Computed values

## amorphous InGaZnO4, O atom (bonded to 4 In; 2.46 Å from the defect) at an O vacancy (charge 0; the missing O was bonded to 3 In and 1 Zn; nearest metals In at 1.3 Å, In at 2.1 Å, Zn at 2.2 Å, In at 2.9 Å and Ga at 3.0 Å)
r2SCAN meta-GGA results
remark: such values missed their lab check; a learned potential made the glass
C_Q (e²qQ/h) of ¹⁷O: -2.02 MHz
quadrupolar asymmetry parameter η<sub>Q</sub>: 0.65

## a-InGaZnO (In:Ga:Zn = 2:3:1), O atom (bonded to 2 In and 1 Zn; 3.57 Å from the defect) at an O vacancy holding one H (charge +1; as H on metal; the missing O was bonded to 2 In and 1 Ga; nearest metals Ga at 1.7 Å, In at 2.1 Å, In at 3.3 Å, In at 3.5 Å and Ga at 3.6 Å)
LAK on r²SCAN geometries results
remark: such values missed their lab check; a learned potential made the glass
C_Q (e²qQ/h) of ¹⁷O: 3.61 MHz

## a-In-Zn-O (cation ratio In:Zn = 1:3), O atom (bonded to 4 Zn; 3.94 Å from the defect) at interstitial H (charge +1; as a hydroxyl; nearest metals Zn at 2.4 Å, Zn at 2.5 Å, Zn at 2.5 Å, Zn at 2.5 Å and In at 2.6 Å)
r2SCAN meta-GGA results
remark: such values missed their lab check; a learned potential made the glass
C_Q (e²qQ/h) of ¹⁷O: -2.07 MHz
quadrupolar asymmetry parameter η<sub>Q</sub>: 0.43

## amorphous In-Ga-Zn oxide (In:Ga:Zn = 2:2:1), O atom (bonded to 2 In and 2 Ga at 1.86 to 2.31 Å), defect-free, quenched sample 3
r²SCAN with semicore states results
remark: such values missed their lab check; a learned potential made the glass
C_Q (e²qQ/h) of ¹⁷O: 3.05 MHz